Computed values

Within r2SCAN+rVV10, W2GaP (P4mm) (on the lattice of W2SiP) is found to have a DOS within ~0.2 eV of EF of 0.268 states/eV per atom and a mean Fermi velocity ⟨vF⟩ of 4.073 10⁵ m/s.
CaFeCoP2 (I-4m2) (on the lattice of BaFeCoP2) was studied in HSE12s, where its DOS within ~0.2 eV of EF equals 0.280 states/eV per atom.
Within HSE06 hybrid DFT, Cr2LaSi2C (P4/mmm) (+1% uniaxial strain along [001]) is found to have a DOS within ~0.2 eV of EF of 0.299 states/eV per atom, an elastic strain energy of 1.261 meV per atom and a stress along the uniaxial loading direction (positive for tension) of 2.862 GPa.
Within GAM, Ga2ZnRu (P4/mmm) is found to have a DOS within ~0.2 eV of EF of 0.503 states/eV per atom and a mean Fermi velocity ⟨vF⟩ of 4.989 10⁵ m/s.
CuTi3 (Immm) was studied in DFT (PBEsol), where its DOS within ~0.2 eV of EF equals 1.504 states/eV per atom, its mean Fermi velocity ⟨vF⟩ equals 1.999 10⁵ m/s, its polycrystalline shear modulus in the Voigt-Reuss-Hill approximation equals 29.15 GPa, its E_VRH equals 81.26 GPa, its ν (Hill average) equals 0.394 and its longitudinal sound speed in the polycrystalline material equals 5.412 km/s.
AlCo7 (Fm-3m) (-1.5% uniaxial strain along [001]) was studied in DFT (PBEsol), where its DOS within ~0.2 eV of EF equals 1.324 states/eV per atom, its DOS spin polarization near EF equals -61.77 %, its maximum spin magnetic moment on a single atom equals 1.466 μB, its elastic strain energy equals 1.064 meV per atom and its stress along the uniaxial loading direction (positive for tension) equals -1.971 GPa.
BiIn2Au2Sb (P-4m2) was studied in HSE06 hybrid DFT, where its DOS within ~0.2 eV of EF equals 0.306 states/eV per atom.
TaLaSi (P4/nmm) was studied in r2SCAN meta-GGA (remark: doubtful), where its DOS within ~0.2 eV of EF equals 0.585 states/eV per atom.